First-principles data

| formula | case | method | remark | result |
|---|---|---|---|---|
| hydroxylated α-cristobalite SiO2(101) with 4.9 single silanols per nm² | reaction O-H* + MoOCl4 → O-MoOCl3* + HCl (first ligand exchange), 1.63 nm² cell | HSE06-D3(BJ)//r2SCAN+rVV10 | not checked against measurements | E_ads before reaction (negative = bound) -1.00 eV; reaction energy with both reactants and products at infinite separation -0.24 eV; E_rxn at the most stable site found (separated products vs. separated reactants) -0.47 eV; reaction energy excluding product desorption (separated reactants to adsorbed products) -0.90 eV; product desorption energy 0.66 eV |
| Si(111), with one H on each top Si atom | reaction Si-H* + Si2Cl6 → Si-Si(SiCl3)Cl2* + HCl (ligand exchange on a hydrogen-ended surface; SiCl3 = trichlorosilyl), 1.15 nm² cell | HSE06-D3(BJ)//r2SCAN+rVV10 | not checked against measurements | adsorption energy E_ads of the reactant (negative = exothermic) -0.50 eV; E_rxn (non-interacting reactants to non-interacting products) 0.18 eV; energy change on going from infinitely separated reactants to surface-bound products, before any desorb -0.06 eV; gaseous product desorption energy 0.24 eV |